Computed values

silver gallium telluride (AgGaTe<sub>2</sub>) [I-42d, #122], temperature: 900, bands: hse06, doping: 19
functional: Boltzmann transport with scattering in proportion to the density of states (r2SCAN's bands fitted to HSE06's, with spin-orbit coupling)
thermopower at n = 10¹⁹ cm⁻³ and T = 900 K with a scattering rate proportional to the density of states: -103 μV K⁻¹
thermopower at 900 K for 10¹⁹ cm⁻³ hole doping with a scattering rate proportional to the density of states: 292 μV K⁻¹